LAK run on Ti6SnGePt (space group P-6) (remark: doubtful: it includes the strain energy of another functional's geometry) finished: energy of mixing from Ti6Ge2Pt and Ti6Sn2Pt in the P-62m structure = -6.999 meV/atom